cubic copper (Cu) [Fm-3m, #225], pair of carbon and hydrogen interstitials, 108-site supercell, C–H distance 5.08 Å, no shared host neighbors, C coordinated by 6 Cu and H by 6 Cu | RPBE on rescaled r2SCAN geometries (remark: not checked against measurements) | binding energy Eb (positive values indicate an attractive interaction): 0.004 eV